[r²SCAN] Tm2S3 in #193 (remark: 4f moments left out): net magnetic moment μ = 0.0 μ_B/atom
[GGA-PBEsol] AlTaO4 in I41/a: formation enthalpy = -3.0 eV/atom
[PBEsol+DMFT at 600 K with a fixed double counting] Ti6FeC7 in R-3, double counting: fixed, bands: pbesol, kelvin: 600: relative DMFT spectral weight of the magnetic ions at the poorer gap edge (taken as 0 for no gap or a gap set by a wide band) = 0.00 %
[r²SCAN] Ba4CuInBi4 in #4: density = 6.70 g/cm^3, energy above the convex hull of competing phases = 33 meV/atom, cohesive energy = 3.24 eV/atom, Fermi-level density of states = 0.02 per eV per atom
[r²SCAN] BaMgSn2Se6 in Pccn, no spin: density = 4.33 g/cm^3, cohesive energy = 3.55 eV/atom
[r2SCAN+DMFT at 600 K with a fixed double counting] Nb3VN4 in #194, double counting: fixed, bands: r2scan, kelvin: 600: relative DMFT spectral weight of the magnetic ions at the poorer gap edge (taken as 0 for no gap or a gap set by a wide band) = 0.00 %
[r2SCAN+U] Mo3ReO12 in Pc: formation enthalpy = -1.9 eV/atom
[r²SCAN] tetragonal Mn2RhSn in I-4m2: density = 8.77 g/cm^3, energy above the convex hull of competing phases = -18 meV/atom, cohesive energy = 4.14 eV/atom, Fermi-level density of states = 0.41 per eV per atom
[r2SCAN+U+rVV10] BiTiSiO5 in #2: formation enthalpy = -2.6 eV/atom
[r²SCAN] ZrTi2N4 in #15: density = 4.95 g/cm^3, energy above the convex hull of competing phases = 87 meV/atom, cohesive energy = 6.54 eV/atom
[r2SCAN+U] Li3MnO4 in #62: rigidity modulus = 32 GPa, Young's modulus = 84 GPa
[r²SCAN] AgScIr2O6 in P-1 (remark: the magnetic order is undecided): maximum on-site magnetic moment = 0.13 μB, spontaneous magnetization = 0.04 T, Fermi-level spin polarization magnitude = 7 %, energetic preference for ferromagnetism over the lowest-lying alternative ordering = -3 meV per magnetic atom